Computed values

Task: estimate the r2SCAN ΔSCF on r2SCAN+rVV10 geometries result for a surface Hf atom (bonded to 7 O; 1.8 Å below the adsorbate-free surface's top heavy atom) beside reacted HBr (split into Br (on Hf) and H (on O)) on (-111)-oriented monoclinic HfO2 after surface hydroxylation (2.3 × 10¹⁴ terminal and 2.3 × 10¹⁴ bridging OH groups/cm²) (coverage 0.76 per nm²) (remark: its lab check passed, but had no case like this; its calibration, in a metal, may not carry over; other products may be lower; less sure for a transition metal in a compound).
Answer: Hf 4f7/2 XPS binding energy referred to the vacuum level of the surface before adsorption and calibrated to a single measured peak 21.48 eV